Crystal; Symmetry; System; Method; Remark; Result
ordered In0.75Ga0.25Bi; P-43m, #215; substitutional silicon on the gallium site (Si_Ga), 1 in 4; DFT-HSE06; -; electronic DOS in a window of about ±0.4 eV centered on the Fermi energy 0.369 states/eV per atom
AgBi2Se3Cl; P21/m; (010) surface, 4.1 Å film; DFT-r2SCAN; -; calculated band gap 1.68 eV
La3CSb; P6_3/mmc, #194; substitutional lead on the antimony site (Pb_Sb), 1 in 6; DFT-r2SCAN; -; "lattice parameter along the a axis 7.111 Å; c 6.263 Å; average distance from the dopant site to its 12 nearest neighbors 3.664 Å; ΔV_atom/V_atom 0.634 %"
CsK2Br3; Immm, #71; (010) surface plane, 10.3 Å film; PET-OMat-S (machine-learned potential); -; γ_surf 0.08 J/m²
C40 TiSi2; P6222; Cd substituting for Si, 16.7% Cd; HISS; -; electronic DOS in a window of about ±0.4 eV centered on the Fermi energy 0.438 states/eV per atom
Li2VF6; P4_2/mnm, #136; substitutional lead on the lithium site (Pb_Li), 1 in 8; r2SCAN+rVV10; doubtful: it includes the strain energy of another functional's geometry; energy of substitution 2.92 eV
Ti4GaC2S; P-6m2, #187; neutral titanium vacancy (V_Ti) (site 1 of 2), 32-atom cell, from the pure elements; DFT-HSE06; doubtful: it includes the strain energy of another functional's geometry; formation energy 4.95 eV
NiAu2Zn2; -; (001)-cut slab, about 11 Å thick (on the ordered crystal's own axes), with Cu for the outermost Zn; DFT-r2SCAN; -; workfunction 4.77 eV
InTaOBr4; C2, #5; 2D sheet, 2 layers; r2SCAN+rVV10; -; hole eff. mass (directional harmonic avg.) 0.442 m_e
PdAg2GaF6; P-1, #2; -; HSE12s; -; electronic DOS in a window of about ±0.2 eV centered on the Fermi energy 0.399 states/eV per atom
Ca2Pd3Bi; R-3m, #166; neutral palladium antisite on the bismuth site (Pd_Bi), 24-atom cell, from the pure elements; DFT-r2SCAN; doubtful; formation energy -0.39 eV
NaSr2InBr6; R3, #146; neutral strontium vacancy (V_Sr) (site 1 of 2), 30-atom cell, from the pure elements; SevenNet-0 (machine-learned potential); -; formation energy 4.75 eV